Calculated properties

* rhombohedral Y3Co8Ni (space group R-3m): r²SCAN per-atom electron population of the occupied Y(4d) states 2.3, Y 4d-band center vs. E_F (occupied states) -2.49 eV, per-atom electron population of the occupied Co(3d) states 7.8, Co 3d-band center vs. E_F (occupied states) -2.53 eV, per-atom electron population of the occupied Ni(3d) states 8.8, Ni 3d-band center vs. E_F (occupied states) -2.09 eV